r²SCAN predicts that neutral Ti on the Sr site in Sr₂ZrTiO₆ (C2/m) (30-atom host supercell) has a mean outward shift of the defect site's first shell of neighbours of -0.472 Å and a largest shift of a host atom of 0.730 Å. r2SCAN-L gives LiCdI₃ (C2/m) (remark: doubtful) a hole mass (harmonic mean over directions) of 0.920 m_e.